{"formula": "intermetallic Ag4CuNiSn2", "sg": "P-4m2", "xc": "DFT-LDA", "N(E_F) [states/eV per atom]": 0.373}
{"formula": "BiInSTe2", "case": "atomically thin sheet", "xc": "HSE06@PBE", "theoretical lowest direct bandgap [eV]": 1.484}
{"formula": "VScSiGe", "sg": "Pmc21", "xc": "GGA-PBEsol", "electronic density of states near the Fermi level (within about 0.2 eV) [states/eV per atom]": 0.403}
{"formula": "lead titanium tin oxide (Pb2TiSnO6)", "sg": "Fm-3m", "case": "-2% uniaxial strain along [110]", "xc": "MACE-MPA-0 (machine-learned potential)", "E_strained − E_unstrained [meV/atom]": 1.581, "uniaxial stress (tension positive) [GPa]": -2.983}
{"formula": "NbSSe", "case": "sheet, +3% uniaxial strain in its plane, at right angles to a shortest lattice vector", "xc": "GGA-PBEsol", "electronic density of states near the Fermi level (within about 0.2 eV) [states/eV per atom]": 0.907, "E_strained − E_unstrained [meV/atom]": 7.650, "uniaxial stress (tension positive) [N/m]": 2.638}
{"formula": "GeSb2S2Te2", "sg": "I-4m2", "xc": "GGA-PBEsol", "ΔH_f [eV atom⁻¹]": -0.03}
{"formula": "NiGe", "sg": "Pm-3m", "xc": "GGA-PBEsol", "electronic density of states near the Fermi level (within about 0.2 eV) [states/eV per atom]": 0.481, "Fermi-surface average of v_F [10⁵ m/s]": 6.672}
{"formula": "YAgO2", "sg": "P63/mmc", "case": "+2.4% biaxial strain in the (0001) plane", "xc": "GGA-PBE", "cell length a [angstrom]": 3.616, "unit-cell edge length c [angstrom]": 12.28, "calculated density [g/cm3]": 5.463, "mean NN distance [angstrom]": 2.130, "min. Y–1NN distance [angstrom]": 2.316, "distance from Y to its farthest first-shell neighbor [angstrom]": 2.316}